{"compound": "Me-amd* + N₂H₄* → HMe-amd* + NH₂NH* on the Ir(111) surface", "system": "HMe-amd: N,N'-dimethylacetamidine, Me-amd: N,N'-dimethylacetamidinate", "method": "harmonic transition-state theory on RPBE//rev-vdW-DF2", "remark": "the barrier may be too low, as DFT didn't follow the whole path", "log₁₀(k_1/s⁻¹), forward step, per site with θ = 1 for each adsorbed reactant, T = 200 °C": 4.5, "log₁₀(k_1/s⁻¹), forward step, per site with θ = 1 for each adsorbed reactant, T = 300 °C": 5.8, "log₁₀(k_1/s⁻¹), forward step, per site with θ = 1 for each adsorbed reactant, T = 400 °C": 6.7, "base-10 logarithm of the per-site reverse rate constant in s⁻¹ at 300 °C and unit coverages": 9.7}
{"compound": "loss of one O atom from adsorbed HCOO to the Rh(111) surface, leaving HCO* and O*", "method": "harmonic transition-state theory on RPBE//rev-vdW-DF2", "log₁₀ of the forward rate constant k_f (s⁻¹) at 200 °C": -1.9, "log₁₀ of the forward rate constant k_f (s⁻¹) at 300 °C": 0.6, "log₁₀ of the forward rate constant k_f (s⁻¹) at 400 °C": 2.4, "base-10 logarithm of the per-site reverse rate constant in s⁻¹ at 300 °C and unit coverages": 4.9}
{"compound": "the reaction COH* → CO* + H* on Al/Co-terminated CoAl(110)", "method": "harmonic transition-state theory on optB88-vdW//rev-vdW-DF2", "remark": "the same calculation in rev-vdW-DF2 missed its lab check on barriers", "log₁₀ of the forward rate constant k_f (s⁻¹) at 200 °C": 5.2, "log₁₀ of the forward rate constant k_f (s⁻¹) at 300 °C": 6.6, "log₁₀ of the forward rate constant k_f (s⁻¹) at 400 °C": 7.6, "base-10 logarithm of the per-site reverse rate constant in s⁻¹ at 300 °C and unit coverages": -6.7}
{"compound": "reaction Al(CH3)2(Cp)* → Al(CH3)(Cp)* + CH3* on Al-terminated γ-TiAl(110)", "method": "harmonic transition-state theory on optB88-vdW//rev-vdW-DF2", "remark": "the same calculation in rev-vdW-DF2 missed its lab check on barriers; the saddle has no imaginary mode on a rigid slab", "log₁₀ of the forward rate constant k_f (s⁻¹) at 200 °C": 12.5, "log₁₀ of the forward rate constant k_f (s⁻¹) at 300 °C": 12.5, "log₁₀ of the forward rate constant k_f (s⁻¹) at 400 °C": 12.5, "base-10 logarithm of the per-site reverse rate constant in s⁻¹ at 300 °C and unit coverages": 10.5, "log10 of the reaction probability per gas-surface collision at 300 °C": 0.0}